crystal  case  method  result
gaseous CoCl2(OH2)⁻  triplet, in loosely held pieces, anion of: aquadichlorocobalt  ωB97X-D3(BJ)  shortest cobalt–chlorine distance 2.176 angstrom; d(Co–O) 3.240 angstrom
gaseous CoCl2(NMe3)⁻  triplet, anion of: dichloro(trimethylamine)cobalt  ωB97X-D3(BJ)  shortest Co–Cl bond length (central atom to ligand) 2.241 angstrom; longest center-to-ligand Co–Cl distance 2.263 angstrom; d(Co–N) 2.364 angstrom; ∠Cl–Co–Cl 163 °; smallest Cl–Co–N bond angle 95 °; largest chlorine–cobalt–nitrogen bond angle 102 °